Computed values

the reaction H2O* → OH* + H* on Ru(10-15) precovered with 1.8 acac per nm², 1.69 nm² cell, acac: acetylacetonate
functional: RPBE//rev-vdW-DF2
remark: any barrier to entering the layer is left out
ETS relative to the gas-phase reactant: 0.48 eV

elementary step Ir(CH2CHCH2)3* → Ir(CH2CHCH2)2(CH2CHCH)* + H* on NH-covered Ir(111) with 5.6 preadsorbed NH per nm², surface cell area 1.61 nm²
functional: RPBE//rev-vdW-DF2
remark: the layer has a lower arrangement that the search missed; the search may have missed a lower arrangement of the layer
ETS relative to the gas-phase reactant: 1.61 eV